Computed values

Task: estimate the r2SCAN+rVV10 result for the band of the bend of OH bonded to Si (the higher in wavenumber of 2 such; one mode per cell) at the reacting site after the step O-H* + SiMe3(OMe) → O-SiMe2(OMe)* + CH4 on α-cristobalite SiO₂(101) surface with 4.9 single silanol groups per nm² (1.6 nm² cell) (remark: not checked against measurements; the product may have lower forms).
Answer: per-cell infrared absorption intensity for light polarized normal to the surface 2.2 km/mol